DFT results

crystal & space group & system & functional & remark & result \\
\hline
Ru(0001) surface with a 1/4 ML p(2×2) oxygen adlayer in hcp hollow sites & - & surface Ru atom (bonded to O and 9 Ru, and to Cl of the adsorbate; 1.1 Å below the adsorbate-free surface's top heavy atom; one of 2 alike) beside intact adsorbed BCl3, surface coverage 0.99 nm⁻² & r2SCAN on r2SCAN+rVV10 geometries & at best metastable, as a reacted form is lower & atoms-in-molecules (AIM) charge on Ru in the ground state 0.32 e; atoms-in-molecules (AIM) charge on Ru with the core vacancy present and its charge counted 0.00 e \\
ligand-exchange equilibrium [Sb(OH)₄]⁻ + HF ⇌ [SbF(OH)₃]⁻ + H₂O in water & - & - & r2SCAN-D4/SMD//B3LYP-D4 with no outer waters & not checked against measurements, and ωB97M-V/SMD's mean absolute error on binding constants is 8.1 log units & log K at 25 °C 12.0 \\
CH₃C(C)OH* → CH₂C(C)OH* + H* on Cu(111) & - & - & rev-vdW-DF2 & this method missed its lab check & intrinsic activation energy of the surface step, from the adsorbed reactant 1.69 eV \\
SiMe3Cl adsorbed on bare β-Si3N4(0001) & - & molecularly adsorbed at 0.67 per nm² & rev-vdW-DF2//r2SCAN+rVV10 & not checked against measurements; the surface is metastable, as it has a lower form; at best metastable, as a reacted form is lower in r2SCAN+rVV10 & adsorption energy (negative if bound) -1.11 eV \\
amorphous ternary oxide containing gallium and zinc in a mole ratio of 1 to 2 & - & H atom (of a hydroxyl; nearest O at 0.970 and 2.29 Å; its O has Zn at 2.00 Å (which has 4 O), Zn at 2.06 Å (4 O), Zn at 2.08 Å (4 O)) at interstitial H (charge -1; as a hydroxyl; nearest metals Zn at 2.4 Å, Ga at 2.5 Å, Zn at 2.5 Å, Zn at 2.5 Å and Ga at 3.0 Å) & HSE06 on r2SCAN geometries & such values missed their lab check, which had only other elements; a learned potential made the glass; metals trap two of the electrons, and in HSE06 such forms are almost never as stable as charge +1 & ²H C_Q 0.288 MHz; asymmetry parameter of the nuclear quadrupole interaction 0.04 \\
a-In–Ga–Zn–O with cation ratio In:Ga:Zn = 1:3:2 & - & In atom (bonded to 6 O; 3.89 Å from the defect) at an O vacancy holding two H (charge +2; as one H on metal and a hydroxyl; the missing O was bonded to 2 In and 1 Ga; nearest metals Ga at 1.9 Å, In at 2.1 Å, In at 2.2 Å, Ga at 3.2 Å and Ga at 3.2 Å) & r²SCAN & not checked against measurements; a learned potential made the glass; without the cell's charged background, about 0.2 eV higher per unit of positive charge; with the core hole its sign may differ & In 1s binding energy shift in the initial-state approximation, relative to the In mean in the pristine film 0.74 eV; change in the atom's initial-state In 1s binding energy on introducing the defect 0.11 eV \\
Al₃Sc & Pm3̄m & S interstitial (Sᵢ) & RPBE + defect scattering theory & not checked against measurements; a host atom left its site as it relaxed & residual resistivity per atomic percent in the dilute limit 24.1 μΩ cm per at.% \\
Hf(OMe)4 adsorbed on 4H-SiC(0001), with one OH on each top Si atom & - & coverage 1.02 per nm², intact & HSE06-D3//r2SCAN+rVV10 & not checked against measurements; an idealized termination; counts from the monomer, though the vapour can be largely dimers & adsorption energy (negative if bound) -1.69 eV \\
CH₃NH on Al/Rh-terminated RhAl(110) & - & - & RPBE//rev-vdW-DF2 & the same calculation in rev-vdW-DF2 missed its lab check & formation energy referenced to gas-phase CH₄, NH₃ and H₂ 1.22 eV \\
amorphous InGaZnO4 (cooled at 270 K/ps) & - & O atom (bonded to 2 In and 2 Ga at 1.89 to 2.45 Å), defect-free, quenched sample 4 & r2SCAN with semicore states & such values missed their lab check; a learned potential made the glass & C_Q(¹⁷O) 5.22 MHz \\
a-HfO₂ (6.7 OH/nm²) & - & reaction O-H* + MoOF4 → O-MoF4(OH)*, in-plane cell area 1.19 nm² & r2SCAN+rVV10 & not checked against measurements; one patch of a glass that a learned potential made; other bonds change too & adsorbed-product state energy with respect to the isolated reactants -1.17 eV \\
bare anatase TiO2(101) & - & ordered monolayer of the phosphonic acid C18H39O3P (R-PO(OH)2 → RPO3H* + H*, R = octadecyl, H* on a surface anion), 2.58 molecules per nm², 1 per cell & BEEF-vdW on rev-vdW-DF2 geometries & this kind of calculation missed its lab check; such changes were mostly too negative & ΔWF upon coating (vacuum-level offset, band bending not included) -1.29 eV \\